Simulation summary

| Formula | Symmetry | Theory | Shear modulus (VRH average) [GPa] | Polycrystalline Young's modulus (Hill) [GPa] | Γ-point frequency of the computational cell's topmost phonon branch [cm-1] | ΔE_mix vs. P-4m2 Mg5ZnO6 and P-4m2 Cd5ZnO6 [meV per atom] | Poisson's ratio from the Hill-averaged bulk and shear moduli | Longitudinal wave velocity of the polycrystalline aggregate [km/s] |
|---|---|---|---|---|---|---|---|---|
| Mg4CdZnO6 | Pm | PBEsol0 | 30.79 | 84.15 | 703.5 | 9.752 | 0.366 | 6.527 |